Formula & Symmetry & Case & Theory & Remark & Result \\
\hline
gallium mononitride & - & Cl at an interstitial site (Cl(i)), direction-averaged, defect charge +1, carrier-phonon scattering not included & r²SCAN + T-matrix and Boltzmann transport & this method missed its lab check on dopants that give free carriers; the defect's scattering is probably a little low & defect concentration giving Δκ_L/κ_L,0 = −10% at 300 K 1.8e+18 per cm³; defect concentration giving Δκ_L/κ_L,0 = −50% at 300 K 3.1e+19 per cm³ \\
IGZO & R3m & P dopant on a Zn site (P(Zn)), ordered cell, q = +3, no phonon-electron scattering, isotropic average & PBEsol (partly with r²SCAN force constants) + T-matrix and Boltzmann transport & the same calculation in r2SCAN missed its lab check on dopants that give free carriers; the defect's scattering is probably a little low; the real, disordered material conducts heat much less well & defect concentration giving Δκ_L/κ_L,0 = −50% at 300 K 4e+20 per cm³ \\
indium monophosphide & - & Pt at an interstitial site (Pt(i)), charge-neutral & r²SCAN + T-matrix and Boltzmann transport & this method missed its lab check; rough, as an atom is too loosely held to be harmonic & defect concentration giving Δκ_L/κ_L,0 = −10% at 300 K 4.8e+17 per cm³; defect concentration giving Δκ_L/κ_L,0 = −50% at 300 K 9.3e+18 per cm³ \\
4H-SiC & P63mc & interstitial F, 4H polytype, charge +1, no free-carrier scattering, averaged over directions & HSE06 (partly with r²SCAN force constants) + T-matrix and Boltzmann transport & the same calculation in r2SCAN missed its lab check on dopants that give free carriers; the defect's scattering is probably a little low; rough, as an atom is too loosely held to be harmonic & defect concentration giving Δκ_L/κ_L,0 = −10% at 300 K 7.8e+18 per cm³; defect concentration giving Δκ_L/κ_L,0 = −50% at 300 K 1.5e+20 per cm³ \\